Calculated properties

Task: estimate the HSE06 hybrid DFT result for Cu2ZnSnTe3Se [Cm].
Answer: calculated smallest direct gap 0.54 eV and calculated band gap with SOC 0.25 eV

Task: estimate the HSE06 hybrid DFT result for AgZnF3 [Pnma].
Answer: magnetic moment per atom 0.00 Bohr magnetons per atom

Q: What does r2SCAN meta-GGA give for a (010)-oriented surface of Al₃F₁₁ (aluminum fluoride) [C2/c]?
A: The valence band maximum below the vacuum level is 10.48 eV.

Q: What does r2SCAN meta-GGA give for SrCa3Cu4N4 [P-4m2] (gap: HSE06, wavelength: 589, thickness: 500)?
A: The calculated Kane energy parameter of the lowest vertical band-to-band transition is 0.00 eV.